## cubic NaCl(110)/tetragonal CuInSe2(110), coincidence cell 2
r²SCAN+rVV10 with HSE06 band edges results
VBM of the film relative to the substrate: -3.43 eV
CBM of the film relative to the substrate: 2.52 eV

## cubic NaBr(100)/tetragonal BaHfN2(001)
r²SCAN+rVV10 with HSE06 band edges results
VBM of the film relative to the substrate: -2.41 eV
CBM of the film relative to the substrate: 0.785 eV